Q: What does GGA-PBE give for LiAgTa₂O₆ in No. 148 (2:2 superlattice)?
A: The conduction-band effective mass is 0.56 m₀.

Q: What does GGA-PBEsol give for Sn₂Ge₂SeSTe₂ in No. 6 (1:1 superlattice) (remark: doubtful: the gap is so narrow that the bands may be inverted)?
A: The conduction-band effective mass is 0.40 m₀.